Calculated properties

- Ag₃Sn, (100) surface slab, approximately 9 Å in thickness, {11-20}-oriented in the parent hexagonal frame, copper in place of the outermost silver: N12 (remark: doubtful) electronic density of states near the Fermi level (within about 0.2 eV) 0.450 states/eV per atom
- HfNZr₂ in Immm, (010) face, d_slab = 8.8 Å: PBEsol electronic density of states near the Fermi level (within about 0.2 eV) 0.823 states/eV per atom